DFT results

When a neutral Zn-on-Co antisite in ZnCo2O4 (space group Fd-3m) (28-atom cell, from the pure elements) is calculated with DFT (PBEsol), the defect formation energy is 0.18 eV.
We ran AK13 on Sb substituting for Se (site 1 of 3) in Cd7Se3Te4 (space group R3m) (1 in 9) and found that its largest single-site spin moment (m$_{max}$) is 0.257 μB.
When Pb substituting for In (4-fold site) in SrPt2In2 (space group P-1) (1 in 12) is calculated with SG4, the DOS within ~0.4 eV of E$_{F}$ is 0.472 states/eV per atom.
We ran r²SCAN+SOC on a (11$\bar{2}$0)-oriented Ba$_{2}$AgCu surface (space group R3m) (4.6 Å thin film) (remark: doubtful: it includes the strain energy of another functional's geometry) and found that its surface energy per unit area is 0.52 J/m2.